LAK on r2SCAN geometries predicts that an O atom (bonded to 1 Ga and 2 Zn; 3.28 Å from the defect) at an O vacancy holding one H (charge +1; as H on metal; the missing O was bonded to 1 In and 2 Ga; nearest metals Ga at 1.7 Å, In at 2.7 Å, Ga at 2.9 Å, Ga at 3.0 Å and Zn at 3.1 Å) in amorphous In-Ga-Zn oxide (In:Ga:Zn = 1:2:1) (remark: such values missed their lab check; a learned potential made the glass) has an electric quadrupole coupling constant C_Q of the O-17 nucleus of 4.77 MHz.

r2SCAN+rVV10 predicts that lanthanum-doped o-HfO2 (Pbcn), dopant content 6.25% of cation sites, compensating oxygen-vacancy content 1.56% of oxygen sites (epitaxial constraint: polar phase (001), biaxial strain -3%, orientation of lowest energy for this phase, 1 SQS, Hf30La2O63) (remark: not checked against measurements) has a ΔE vs. polar Pca21 film of 17.3 meV per formula unit.